Simulation summary

We ran r2SCAN+U on SrCuMg14O16 (Pmmm) and found that its cell volume per atom is 9.9 Å3/atom.